r²SCAN predicts that ordered Ba$_{0.5}$Sr$_{0.5}$PtGe$_{3}$ in Amm2 (uniaxial [001] strain of -1%) has a lowest zone-centre optic mode frequency (negative when imaginary) of 82.25 cm⁻¹.
r²SCAN predicts that GaLiRb$_{2}$F$_{6}$ in Fm$\bar{3}$m has an ε(0) of 9.0.
PBEsol+SOC gives FrAuS in Cmcm (remark: doubtful: it includes the strain energy of another functional's geometry) a formation energy of -0.69 eV per atom.
r²SCAN gives LiGeP in P3m1 a CBM effective mass of 0.39 m0.
SCAN0 gives Hg3Zn5S5Se3 in P3m1 (-1.2% biaxial strain in the (0001) plane) a theoretical VBM–CBM gap of 1.38 eV.
PBEsol gives ordered In$_{0.75}$Ga$_{0.25}$As$_{0.75}$Sb$_{0.25}$ in Pm (uniaxial [001] strain of +0.75%) (remark: without LO-TO splitting) a highest phonon wavenumber at q = 0 (without LO–TO splitting) of 223 cm⁻¹.
optB86b-vdW gives MnP-type NiSi (biaxial ε$_{∥}$ = +3%, (001) plane) an electronic density of states near the Fermi level (within about 0.2 eV) of 0.248 states/eV per atom, an energy relative to the unstrained structure of 17.49 meV per atom and a direction-averaged in-plane stress σ$_{ip}$ (positive for tension) of 7.502 GPa.
PET-MAD-S 1.6 (machine-learned potential) predicts that K$_{4}$H$_{3}$F in I4/mmm has a bulk modulus of 18 GPa.
PBEsol gives RbLi2InBr5Cl in P1 (remark: without LO-TO splitting) a highest phonon wavenumber at q = 0 (without LO–TO splitting) of 288 cm⁻¹.
HSE06+BSE predicts that In2Ti2O7 in C2/m (-3% biaxial strain in the (001) plane, other dimensions held) has an E$_{b}$^exc of the direct-exciton ground state of 0.723 eV, a spectral position of the lowest-energy bright exciton of 4.368 eV and a 589 nm refractive index with excitonic contributions included of 2.141.
PBEsol+DMFT gives AlPd$_{2}$La in R$\bar{3}$m a largest lasting magnetic moment of any d shell in the paramagnetic regime of 0.006 Bohr magnetons, a max. d-shell μ$_{inst}$ of 0.707 Bohr magnetons and a quasiparticle mass enhancement 1/Z of 1.007.
r²SCAN gives Ru$_{5}$Nb in P$\bar{6}$2m a room-temperature resistivity of 28.9 μΩ-cm.